Computed values

transition state for diffusion of H into the Si-terminated hexagonal MoSi2(10-11) surface, 1.4 × 10¹⁴ H atoms/cm², between the preferred subsurface site in the top 2.15 Å and the preferred site 2.15–4.3 Å deep
functional: rev-vdW-DF2
Δz of H from the topmost clean-surface atoms (positive outward): -2.83 Å
shortest d(H–Si): 1.67 Å
shortest d(H–Mo): 1.75 Å
Bader net atomic charge Q(H): -0.58 e